{"compound": "LuTl3", "space_group": "Pm-3m", "method": "r2SCAN meta-GGA", "E_form [eV atom⁻¹]": -0.2}
{"compound": "Ca2CuAu3", "space_group": "Fmmm", "method": "r2SCAN meta-GGA", "mean Bader atomic volume of calcium [Å3]": 13.7, "mean Bader atomic volume of copper [Å3]": 18.2, "mean Bader atomic volume of gold [Å3]": 28.4}
{"compound": "monoclinic Sc3ZnO", "space_group": "C2/m, monoclinic", "method": "r2SCAN meta-GGA", "ε_2 at 3 eV excluding the intraband (Drude) term": 8.2, "ε_2 at 5 eV excluding the intraband (Drude) term": 4.5}
{"compound": "tetragonal Y2Pd3AgSn4", "space_group": "P-4m2, tetragonal", "method": "r2SCAN meta-GGA", "atomic volume [Å3/atom]": 22}
{"compound": "tetragonal BaScZn2", "space_group": "P4/mmm, tetragonal", "method": "r2SCAN meta-GGA", "mean Bader atomic volume of barium [Å3]": 28.7, "mean Bader atomic volume of scandium [Å3]": 13.2, "mean Bader atomic volume of zinc [Å3]": 28.2}
{"compound": "Er3Pd8Sb4", "space_group": "Fm-3m", "method": "r2SCAN meta-GGA", "bulk modulus B [GPa]": 129}
{"compound": "Sr5Bi3N", "space_group": "I4/mcm", "method": "r2SCAN+rVV10 shifted to the HSE06 gap", "refractive index perpendicular to the c axis at 589 nm": 3.61, "refractive index along the c axis at 589 nm": 3.32}
{"compound": "tetragonal La8GaSb5", "space_group": "I-4, tetragonal", "method": "r2SCAN+rVV10", "occupation n_5d per La atom": 2.1, "occupied La 5d band centre relative to E_F [eV]": -1.99, "occupation n_4f per La atom": 0.1, "occupied La 4f band centre relative to E_F [eV]": -1.63, "occupation n_4s per Ga atom": 1.2, "occupied Ga 4s band centre relative to E_F [eV]": -5.68}
{"compound": "Sr3GeSe4", "space_group": "Pmm2", "method": "r2SCAN+rVV10", "elastic constant C44 [GPa]": 15.7, "elastic constant C55 [GPa]": 43.3, "elastic constant C66 [GPa]": 18.9}
{"compound": "monoclinic Sr2Mn3O8", "space_group": "C2/m, monoclinic", "method": "r2SCAN+U", "elastic constant C46 [GPa]": 1.6}
{"compound": "tetragonal La2Pd4Zn3Al", "space_group": "P-4m2, tetragonal", "method": "r2SCAN meta-GGA", "mean Bader charge on lanthanum atoms [e]": 1.59, "mean Bader charge on palladium atoms [e]": -1.18, "mean Bader charge on zinc atoms [e]": 0.07, "mean Bader charge on aluminum atoms [e]": 1.34}
{"compound": "orthorhombic TlGeON", "space_group": "Pca2_1, orthorhombic", "method": "r2SCAN+rVV10", "convex hull distance ΔE_hull [meV per atom]": 12, "crystal binding energy relative to isolated atoms [eV atom⁻¹]": 4.29, "ρ [g cm⁻³]": 7.84, "SOC-corrected formation energy [eV atom⁻¹]": -0.732}